DFT results

crystal	space group	method	density [g/cm³]	energy above competing phases [meV/atom]
BaLaO6V2	No. 131	r2SCAN+U	6.49	17